Simulation summary

crystal; space group; functional; remark; direct absorption onset at α = 1 μm⁻¹ [eV]; calculated absorption onset relative to the band gap [eV]; direct absorption onset at α = 10 μm⁻¹ [eV]; optical absorption coefficient for vertical transitions at a wavelength of 589 nm [per μm]; ideal solar conversion efficiency of a 0.5 micron thick PV cell without phonon-assisted absorption [%]
HO8Rb3Te2; C2/m; r²SCAN shifted to the HSE06 gap; -; 4.83; 0.27; 5.33; 0.00; 0.0
Na2Ca(SO4)2 (sodium calcium sulfate); C2/c; r²SCAN shifted to the HSE06 gap; -; 8.63; 1.01; 9.19; 0.00; 0.0
K2MnP2S6; P2_1/c; r²SCAN+rVV10 shifted to the HSE06 gap; -; 3.59; 0.16; 4.72; 0.00; 0.9
As2LiNbO7; P1; r²SCAN shifted to the HSE06 gap; -; 4.33; 0.03; 4.37; 0.00; 0.0
C14H12BrN5O2; P-1; r²SCAN+rVV10 shifted to the HSE06 gap; -; 3.06; 0.07; 3.17; 0.00; 4.0
CeNa3S6Y2; C2/m; r²SCAN shifted to the HSE06 gap; -; 3.06; 0.15; 5.54; 0.00; 3.1
La2Hf2O5S2; I4/mmm; r²SCAN shifted to the HSE06 gap; -; 3.99; 0.70; 4.88; 0.00; 0.2
H6LiRb2Rh; P-3m1; r²SCAN shifted to the HSE06 gap; -; 4.83; 0.15; 5.43; 0.00; 0.0
LiNbO3; R3m; r²SCAN shifted to the HSE06 gap; -; 5.24; 1.02; 5.29; 0.00; 0.0
CeKNO; R3m; r²SCAN shifted to the HSE06 gap; -; 3.23; 0.02; 3.27; 0.00; 2.6
C4H10N10O8P2Zn3; C2/c; r²SCAN+rVV10 shifted to the HSE06 gap; -; 5.89; 0.36; 5.96; 0.00; 0.0
Br4Cl2Tl2Zr; C2/m; r²SCAN+rVV10 shifted to the HSE06 gap; -; 3.95; 0.29; 4.13; 0.00; 0.1
F5Ni3O; P2_1; r²SCAN+U shifted to the HSE06 gap; -; 3.20; 0.42; 3.61; 0.00; 2.8
CaO7Si2Th; C2; r²SCAN shifted to the HSE06 gap; -; 6.91; 0.56; 7.42; 0.00; 0.0
CsKPdF6; P3m1; r²SCAN shifted to the HSE06 gap; -; 4.69; 0.11; 6.03; 0.00; 0.0
Br8MgSr3; C222; r²SCAN+rVV10 shifted to the HSE06 gap; -; 5.79; 0.18; 6.25; 0.00; 0.0
C10H8CuN10; P2_1/c; r²SCAN+rVV10 shifted to the HSE06 gap; -; 3.71; 0.13; 4.30; 0.00; 0.4
C8H15F6N2P; P2_1/m; r²SCAN+rVV10 shifted to the HSE06 gap; -; 6.40; 0.00; 6.41; 0.00; 0.0
TlPrP2S7; P21/c; r²SCAN+rVV10 shifted to the HSE06 gap; 4f levels left out; 3.61; 0.24; 3.94; 0.00; 1.0
AtCl4Li5; P3m1; r²SCAN shifted to the HSE06 gap; -; 4.59; 1.38; 5.71; 0.00; 0.5
C11H8N4O7; P-1; r²SCAN+rVV10 shifted to the HSE06 gap; -; 2.85; 0.10; 2.91; 0.00; 6.4
Cs2SnSeS2; C2/m; r²SCAN+rVV10 shifted to the HSE06 gap; -; 3.31; 0.21; 3.73; 0.00; 2.0
C12H17NO5S; P-1; r²SCAN+rVV10 shifted to the HSE06 gap; -; 5.02; 0.02; 5.07; 0.00; 0.0
K2O12PtU3; R-3m; r²SCAN shifted to the HSE06 gap; -; 3.49; 0.51; 3.71; 0.00; 1.7